Simulation summary

r²SCAN on HSE06 geometries gives a pair made of magnesium replacing silicon and sulfur replacing carbon (Mg$_{\mathrm{Si}}$–S$_{\mathrm{C}}$) in 4H-SiC (4H polytype, charge +1, spin 1/2, on the quasi-cubic site of C and the quasi-cubic site of Si, about C1 symmetry, nucleus: C with 4 Si at 1.88 to 1.90 Å, 2.84 Å from the atom with the most spin) a site spin magnetisation (Voronoi-cell integration) of 0.089 electrons.

HSE gives a pair made of lanthanum replacing hafnium and tantalum replacing hafnium (La$_{\mathrm{Hf}}$–Ta$_{\mathrm{Hf}}$) in monoclinic HfO$_2$ [P2$_1$/c] (charge -1, spin 1/2, about C1 symmetry, nucleus: La with 7 O at 2.25 to 2.45 Å, part of the defect, 3.35 Å from the atom with the most spin) a site spin magnetisation (Voronoi-cell integration) of 0.002 electrons and a f-projected spin magnetization within the atom's PAW sphere of 0.001 electrons.